## 2H-CuGaO₂, Ti_Ga defect, 1 out of 8
DFT-HSE06 results
calculated gap between filled and empty levels: 1.385 eV
net spin moment of the cell: 0.998 μB
largest spin moment on one atom: 0.901 μB